r²SCAN run on Mn₆Fe₂Co [P2₁/m, monoclinic] finished: formation energy = 0.06 eV atom⁻¹
HSE06 run on BiIn12Sb3O28 [C2/m] finished: formation energy = -1.44 eV atom⁻¹